Calculated properties

r2SCAN+rVV10//rev-vdW-DF2 gives the reaction CH2CHC* + O* → CHCHC* + OH* on Pt(111) (remark: the same calculation in rev-vdW-DF2 missed its lab check) a ΔE‡ from the separately adsorbed reactants of 1.49 eV.
optB88-vdW//rev-vdW-DF2 predicts that Ti(CH3)Cl3(a) + H(a) → TiCl3(a) + CH4(a) on Al3Ti(110) (Al-terminated) (remark: the same calculation in rev-vdW-DF2 missed its lab check; the barrier may be far too high, as the path may not begin at the reactant's lowest pose) has a ΔE‡ from the separately adsorbed reactants of 0.95 eV.
r2SCAN+rVV10//rev-vdW-DF2 gives the reaction Si3H8* + Cl* → SiH3SiH2SiH2* + HCl* on Si-terminated NiSi2(111) precovered with 8.7 Cl per nm² (1.15 nm² cell) (remark: the same calculation in rev-vdW-DF2 missed its lab check on clean surfaces' barriers; the surface itself rearranges; the layer rearranges into a higher form than its reference, and a lower one may exist; the barrier may be too high, as the path starts above the reactants' lowest state; only an estimate, as no saddle converged) a ΔE‡ from the separately adsorbed reactants of 2.61 eV and an activation barrier for the back reaction starting from separately adsorbed products of 1.97 eV.
rev-vdW-DF2 gives the reaction TiCl4* + SiCl3* → TiCl3* + SiCl4* on Si/Ti-terminated C54-TiSi2(131) (axes a < b < c) (remark: this method missed its lab check; further bonds break past the saddle; the top lies below the separated reactants or products) a ΔE‡ from the separately adsorbed reactants of 1.51 eV.